Compound	Space group	Case	Theory	Remark	Result
monoclinic HfO2	-	C(i) defect, charge -1, spin 1/2, about C1 symmetry, nucleus: O with 4 Hf at 2.12 to 2.32 Å, 2.64 Å from the atom with the most spin	DD-PBE0 on HSE06 geometries	this charge is never the stable one; the sign means little, as η is near 1	¹⁷O quadrupole coupling constant 0.51 MHz
α-quartz SiO2	#154	N(O) defect, charge +1, spin 1, about C1 symmetry, nucleus: O with 2 Si at 1.59 to 1.63 Å, 2.57 Å from the atom with the most spin	r2SCAN on HSE06 geometries	HSE06, which gave the structure, may spread the hole too far	¹⁷O quadrupole coupling constant -4.60 MHz; net spin within the atom's Voronoi cell 0.060 electrons